Within PBEsol on HSE06 geometries, a vacancy of Ge next to interstitial O in diamond-cubic Ge [Fd-3m] (at the measured lattice, charge -1, spin 1/2, about Cs symmetry, nucleus: Ge with 4 Ge at 2.45 to 2.49 Å, 7.51 Å from the atom with the most spin) (remark: probably depends on the cell's size; sensitive to the k-mesh) is found to have a net spin on the atom (in its Voronoi cell) of 0.019 electrons.

Within LC-ωPBE-D3(BJ)/SMD//B3LYP-D4 with no outer waters, the aqueous conversion of [Co(HO2)(OH)(H2O)4] (octahedral, quartet, ligand bound by 1 O, protonated at O) to [Co(H2O2)(OH)2(H2O)2] (trigonal bipyramidal, quartet, ligand bound by 1 OH, protonated at O and coordinated O) (balanced by liquid water; ligand, in any protonation state: peroxide) (remark: not checked against measurements) is found to have a standard Gibbs energy change at 25 °C of -4.4 kJ/mol.

The 24 Zn atoms in amorphous InGaZnO4 (cooled at 270 K/ps) (defect-free, quenched sample 2) was studied in r²SCAN with semicore states (remark: such values missed their lab check; a learned potential made the glass), where its mean size of the quadrupole coupling C_Q of ⁶⁷Zn (over all) equals 27.1 MHz, its mean size of the quadrupole coupling C_Q of ⁶⁷Zn (over the 19 bonded to 4 O) equals 25.1 MHz and its mean size of the quadrupole coupling C_Q of ⁶⁷Zn (over the 3 bonded to 5 O) equals 22.9 MHz.

BuNH2 adsorbed on α-cristobalite SiO2(101) with 2.4 OSiMe3 and 2.4 OH per nm² (coverage 0.61 per nm², intact) was studied in r²SCAN+rVV10 (remark: one of several forms of this termination), where its deformation energy of the surface equals 0.35 eV, its deformation energy of the adsorbate equals 0.02 eV, its interaction energy of the deformed adsorbate and surface equals -1.32 eV and its nonlocal dispersion term of the adsorption energy equals -0.40 eV.

Within r²SCAN + Kubo-Greenwood on PBEsol geometries, antisite disorder in Ti5Si3 [P63/mcm] (long-range order parameter 0.76, where 1 is ordered and 0 random, atoms at rest, averaged over directions) (remark: not checked against measurements; the host has few or slow carriers, so it may be off severalfold) is found to have a residual resistivity of 203 μΩ cm.

Within B3LYP-D4/C-PCM, the second intermediate in the aqueous cleavage of the Si-H bond of Si-H on the dimer of a nine-atom cage cut from Si(100) and capped with H (a cluster model of silicon) by F⁻ (3 further explicit waters, etchant at 1 mol/L, associative path; at this point: adduct) is found to have a Si-H distance (bond to the leaving group) of 1.496 Å, a Si-F distance (new bond) of 1.916 Å and an angle between the new bond and the bond to the leaving group of 86 degrees.

Within PBEsol ΔSCF on r²SCAN+rVV10 geometries, a surface Hf atom (bonded to 6 O, and to 2 O of the adsorbate; 3.1 Å below the adsorbate-free surface's top heavy atom) beside reacted CF3COOH (split into C2F3O2 (on Hf) and H (on O)) on amorphous HfO2 with 6.7 OH per nm² (coverage 0.84 per nm²) (remark: its lab check passed, but had no case like this; one small patch, and a learned potential made the glass; its calibration, in a metal, may not carry over; other products may be lower; less sure for a transition metal in a compound) is found to have a core-level Hf 4f7/2 binding energy (from the vacuum level of the adsorbate-free surface, calibrated to one measured line) of 20.62 eV.

Within r2SCAN, monoclinic (P21/c) HfO2 with Sc on 6.25% of the cation sites, compensating vacancies on 1.56% of the O sites and uncompensated vacancies on 3.12% of the O sites (stress-free, one quasi-random Hf30Sc2O61 cell) (remark: not checked against measurements) is found to have a shortest edge of the pseudocubic cell of 5.114 Å, a middle edge of the pseudocubic cell of 5.172 Å and a longest edge of the pseudocubic cell of 5.278 Å.

A Si atom (bonded to C and 3 Cl, and to O of the surface) of intact adsorbed Si(nPr)Cl3 on amorphous Al2O3 with 7.2 OH per nm² (coverage 0.90 per nm²) was studied in r²SCAN ΔSCF on r²SCAN+rVV10 geometries (remark: its lab check passed, but had no case like this; one small patch, and a learned potential made the glass; the surface is metastable, as it has a lower form; at best metastable, as a reacted form is lower; a bond of the surface opens), where its core-level Si 2p3/2 binding energy (from the vacuum level of the adsorbate-free surface, calibrated to one measured line) equals 107.99 eV.

Within optB88-vdW//rev-vdW-DF2, Ta((CH3)3CNH2)(NH2) adsorbed on N-terminated ε-TaN(10-11) (remark: the same calculation in rev-vdW-DF2 missed its lab check) is found to have a formation energy (against Ta(s), CH4(g), NH3(g) and H2(g)) of 0.17 eV.

Within ωB97M-V//ωB97X-D3(BJ), the gas-phase DEA channel GeCl3(O2CH) + e⁻ → GeCl3⁻ + O2CH (remark: not checked against measurements) is found to have a thermochemical threshold energy at 0 K of -0.04 eV.

Within optB88-vdW//rev-vdW-DF2, hexagonal MoH [P63/mmc] (remark: not checked against measurements) is found to have a harmonic free energy of formation at 200 °C (from solid Mo and H2 gas at 1 bar) of 0.179 eV/atom, a harmonic free energy of formation at 300 °C (from solid Mo and H2 gas at 1 bar) of 0.212 eV/atom and a harmonic free energy of formation at 400 °C (from solid Mo and H2 gas at 1 bar) of 0.244 eV/atom.

A surface Si atom (bonded to 2 Si, and to N of the adsorbate; 3.4 Å below the adsorbate-free surface's top heavy atom) beside reacted NF3 (split into N (on Si) and 3 × F (on Si)) on Si(100)-(2×1), with one Cl on each dimer atom (coverage 0.85 per nm²) was studied in HSE06 ΔSCF on r²SCAN+rVV10 geometries (remark: other products may be lower), where its core-level Si 2p3/2 binding energy (from the vacuum level of the adsorbate-free surface, calibrated to one measured line) equals 105.67 eV and its core-level Si 2p3/2 binding-energy shift (relative to the substrate's own line) equals 0.60 eV.

Within LAK + defect scattering theory, interstitial phosphorus in tetragonal tungsten disilicide (WSi2) [I4/mmm] (remark: not checked against measurements; only the initial slope, as a whole at.% may add far less; may not be converged with the cell's size; a host atom left its site as it relaxed) is found to have a residual resistivity in the dilute limit (averaged over directions) of 94.3 μΩ cm per at.%.

Within rev-vdW-DF2//r²SCAN+rVV10, the reaction Cl* + H* → HCl(g) (recombinative desorption) at neighbouring atoms of two dimers in one row (Si-Cl and Si-H) on otherwise clean Si0.5Ge0.5(001)-2×1 (surface cell area 2.46 nm²) (remark: not checked against measurements; one random arrangement of the alloy) is found to have a reaction energy (to the separated products) of 2.41 eV.

Within LDA, polar orthorhombic (Pca21) HfO2 with Ba on 9.38% of the cation sites and compensating vacancies on 4.69% of the O sites (stress-free, one quasi-random Hf29Ba3O61 cell, uniform polarization reversal through the tetragonal structure) (remark: the same calculation in r2SCAN+rVV10 missed its lab check; a more distorted form of the stress-free polar phase is lower; the tetragonal structure is no minimum here, so the path may pass by others; real films switch at far lower fields) is found to have an intrinsic coercive field from the path's steepest slope (forward) of 36.8 MV/cm and an intrinsic coercive field from the path's steepest slope (backward) of 16.3 MV/cm.